SrAsS3 in P21/c
functional: r²SCAN+rVV10
elastic modulus c44: 24.2 GPa
elastic modulus c55: 21.2 GPa
elastic modulus c66: 17.8 GPa
elastic modulus c15: -1.9 GPa
elastic modulus c25: 0.2 GPa
elastic modulus c35: 1.5 GPa

VB2F8 in C2/c
functional: r²SCAN+U
elastic modulus c46: -4.0 GPa

MoNb5Ta4 in P4/mmm
functional: r²SCAN
N(E_F) with SOC: 1.23 per eV per atom

Cu3FrSeS in P3m1
functional: r²SCAN+rVV10
V_zz(Se): 8.59 ×10²¹ V/m²
electric field gradient asymmetry η at the selenium nucleus: 0.00
V_zz(S): 1.79 ×10²¹ V/m²
electric field gradient asymmetry η at the sulfur nucleus: 0.00
S quadrupolar coupling constant C_Q (absolute value): 3.01 MHz
highest ν_NQR(S): 1.50 MHz

Sr3IBr5 in Cmmm
functional: r²SCAN+rVV10
energy above the convex hull: 70 meV atom⁻¹
cohesive energy: 3.92 eV atom⁻¹
volumetric mass density: 3.65 g/cm^3
SOC-corrected formation energy: -2.278 eV atom⁻¹

UKCsF6 in P312
functional: r²SCAN+U
volume: 24.9 A^3/atom

C18H8CuF4N2O4 in P-1
functional: r²SCAN+rVV10
m* of holes at 18° from the a-axis: 11 mₑ
hole mass m_h at 21 degrees from [01−1]: 42 mₑ

CeCl2F in C2/c
functional: r²SCAN+U
electron m* (∥ a): 44 mₑ

Ba4SbTe2 in I4_1/amd, 121Sb Mössbauer spectroscopy
functional: r²SCAN+rVV10
Sb Mössbauer isomer shift with respect to InSb: 1.06 mm/s
Sb Mössbauer quadrupole coupling constant e²qQ: -1.52 mm/s
V_zz(Sb): 3.46 ×10²¹ V/m²
electric field gradient asymmetry η at the antimony nucleus: 0.00

CdAg4Ge2S7 in Cc
functional: r²SCAN
electron density-of-states effective mass: 0.18 mₑ
effective density of states for electrons at T = 300 K: 1.9e+18 cm⁻³
energy distance from the lowest conduction band to the next: 1.01 eV
hole effective mass: 1.7 mₑ
hole density-of-states effective mass: 2.7 mₑ
effective DOS N_v (T = 300 K): 1.1e+20 cm⁻³

AlMnLiH6 in P2_1/c
functional: r²SCAN
V_zz(Li): -0.054 ×10²¹ V/m²
electric field gradient asymmetry η at the lithium nucleus: 0.70
Li quadrupolar coupling constant C_Q (absolute value): 0.052 MHz
highest ν_NQR(Li): 0.028 MHz
V_zz(Mn): -8.40 ×10²¹ V/m²
electric field gradient asymmetry η at the manganese nucleus: 0.61

CrCu4Se4 in I-42m
functional: r²SCAN+SOC
magnetocrystalline anisotropy energy per unit volume: -0.065 MJ/m³
magnetic anisotropy ΔE: -0.071 meV per magnetic atom
spin magnetization: 0.13 T

PtCo3Sc4 in R-3m
functional: r²SCAN
remark: metallic, and in good metals electrons carry most of the heat
Pugh's ductility index (B/G): 1.71
longitudinal wave speed c_L: 5.33 km/s
transverse wave speed c_T: 3.05 km/s
mean sound velocity v_m: 3.39 km/s
Debye temp.: 400 K
minimum lattice thermal conductivity: 1.0 W/m-K

Cu3Fr3Sb2 in R-3m
functional: HSE06
theoretical bandgap energy: 1.82 eV

Ag3La4Si in P4/mmm
functional: r²SCAN
absorption cross section per unit volume of a small sphere in water from 400 to 700 nm: 21 μm²/μm³
absorption cross section per unit volume of a small sphere in water from 700 to 1350 nm: 7.0 μm²/μm³

C6H16F2N4O2 in P1
functional: r²SCAN+rVV10 shifted to the HSE06 gap
n(0): 1.57
high-frequency dielectric constant: 2.48
refractive index at 589 nm: 1.59
zero-frequency electronic birefringence Δn(0): 0.098
589 nm birefringence: 0.103
constringence: 62